DFT results

With DFT (r2SCAN), we obtain for the (001) surface plane of ZrGe (Pnma, No. 62) (slab thickness = 5.4 Å) a mean distance to the nearest neighbour of 2.712 Å, a distance between the film's outermost nuclei of 3.847 Å and a shortest distance between two atoms of 2.694 Å.

Calculations on the (11-20) surface plane of CaYPt₄Sn₂ (P-6m2, No. 187) (slab thickness = 4.5 Å) with HISS (remark: doubtful: it includes the strain energy of another functional's geometry) yield a surface energy of 1.21 J/m2.

Calculations on neutral interstitial N (Nᵢ) in Zr₈N₇ (C2/m, No. 12) (30-atom simulation cell, Zr-rich chemical potentials) with DFT-PBEsol yield a formation energy of 0.75 eV.

Calculations on the (001) surface plane of EuIrSn₂ (Cmcm, No. 63) (slab thickness = 11.2 Å) with HISS yield a work function of 4.14 eV.